Computed values

Sn2Hf3GeSi2O16 [Pmm2] by GGA-PBE (remark: doubtful: it includes the strain energy of another functional's geometry) -> energy of mixing from SnGe2SiO8 and SnHf2SiO8 in the Imm2 structure 13.85 meV/atom
orthorhombic HfSnGeSiO8 [#44] by GGA-PBEsol -> energy of mixing from SnGe2SiO8 and SnHf2SiO8 in the Imm2 structure 18.61 meV/atom